Compound & Symmetry & Case & Method & Remark & Result & expt. \\
\hline
C$_2$F$_6$O$_3$ & P$\bar{1}$, triclinic & at 3 GPa & HSE06+D3(BJ) & - & lowest optical phonon at the zone centre (negative if imaginary) 48.38 cm⁻¹ & - \\
ordered TaVSi$_2$Sb$_{0.5}$P$_{1.5}$ & I4mm, tetragonal & - & r²SCAN & - & density 7.288 g/cm³; mean distance to the nearest neighbour 2.539 Å; lattice constant a 4.849 Å; lattice constant c 15.33 Å; mean distance from Sb to its 4 nearest neighbours 2.686 Å; mean distance from P to its 4 nearest neighbours 2.616 Å & - \\
Cu$_8$PtNi & P4/m, tetragonal & - & vdW-DF-cx & doubtful & density of states within about 0.2 eV of the Fermi level 0.446 states/eV per atom & - \\
KSeO$_2$H & P2$_1$/m, monoclinic & on the lattice of KSeO2F & PBEsol & - & mean distance to the nearest neighbour 1.866 Å; mean distance from the H site to its first shell of neighbours 1.554 Å & - \\
LuCdAsS & R3m, rhombohedral & - & r²SCAN-L & - & hole mass (harmonic mean over directions) 1.325 m_e & - \\
Al$_4$IrSrSi$_2$ & P4/mmm, tetragonal & - & HISS+SOC & - & volume 18.2 Å³/atom & - \\
Ga2AlP2N & Cm & - & TASK & - & hole mass (harmonic mean over directions) 0.473 m_e & - \\
zinc-blende aluminium arsenide & F$\bar{4}$3m, cubic & - & r²SCAN & - & computed smallest direct gap 2.631 eV & smallest direct gap = 3.1 eV \\
ZnMg$_2$O$_3$ & I4/mmm, tetragonal & +1.6% uniaxial strain along [001], other dimensions held & HSEsol & - & computed smallest direct gap 4.915 eV & - \\
NaHClF & Pmn2$_1$, orthorhombic & - & SevenNet-l3i5 (machine-learned potential) & - & energy of mixing from NaHF2 and NaHCl2 in the Pnnm structure 27.99 meV/atom & - \\
ordered SnS$_{0.2}$Te$_{0.8}$ & R$\bar{3}$m, rhombohedral & - & PBEsol & - & shear modulus (Hill average) 28.96 GPa; Young's modulus (Hill average) 72.69 GPa; elastic constant C11 86.98 GPa; elastic constant C12 24.87 GPa; elastic constant C13 38.27 GPa; elastic constant C33 68.29 GPa & - \\
As$_2$SSe$_2$ & R$\bar{3}$m, rhombohedral & -3% biaxial strain in the (0001) plane & r²SCAN+D3(BJ) & - & strain normal to the (0001) plane 2.511 % & - \\